Computed values

Within r²SCAN, monoclinic Ag2Te2S (space group C2/m, No. 12) (-3% uniaxial strain along [010]) is found to have an a of 17.77 Å, a b of 4.196 Å, a c-axis length of 7.280 Å, a ρ of 6.158 g/cm³, a mean distance to the closest neighbouring atom of 2.553 Å and a shortest S–neighbor distance in the first coordination shell of 2.431 Å.
Within TPSS, orthorhombic Sr2SiS4 (space group Ama2, No. 40) is found to have a harmonic average of the effective mass of holes over crystal directions of 1.499 m_0.
Within GGA-PBEsol, Pb2HfO4 (space group I4/mmm) is found to have a formation enthalpy of -2.13 eV atom⁻¹.
cubic Hf4Zr4Mo3WIr4 (space group P-43m, No. 215) was studied in PET-MAD-S 1.6 (machine-learned potential), where its cell volume per atom equals 17.8 Å3/atom.
tetragonal Ag5SbO4Se (space group P4/nmm, No. 129) (on the lattice of Ag5PO4Se) was studied in GGA-PBEsol, where its electronic density of states near the Fermi level (within about 0.4 eV) equals 0.111 states/eV per atom.
Within r²SCAN, tetragonal YLuSb (space group P4/nmm, No. 129) is found to have a ρ of 7.844 g/cm³, a mean distance to the closest neighbouring atom of 3.126 Å, an a of 4.419 Å, a c-axis length of 8.363 Å and a Lu-site bond length averaged over the 8 nearest neighbours of 3.161 Å.
Within CHGNet 0.3.0+D3(BJ) (machine-learned potential), InBiTa2O8 (space group I-4) (remark: without LO-TO splitting) is found to have a maximum zone-center phonon frequency (no LO-TO splitting) of 798 1/cm.
rhombohedral Pb4SnSe4Te (space group R3m, No. 160) was studied in GGA-PBEsol, where its cell volume per atom equals 28.9 Å3/atom.
tetragonal Bi3Se3O2 (space group I4/mmm, No. 139) was studied in r2SCAN+D3(BJ), where its formation enthalpy equals -0.80 eV atom⁻¹.
trigonal Ta2Mo2CN3 (space group P3m1, No. 156) (+1% uniaxial strain along [0001]) was studied in r²SCAN, where its cell volume per atom equals 10.6 Å3/atom.
W2CoPd4Cu (space group P4/mmm) was studied in SevenNet-0 (machine-learned potential), where its formation enthalpy equals 0.03 eV atom⁻¹.
Within PET-OMat-S (machine-learned potential), cubic RuIrCuZn (space group F-43m, No. 216) is found to have a lowest zone-centre optic mode frequency (negative when imaginary) of 117.6 1/cm.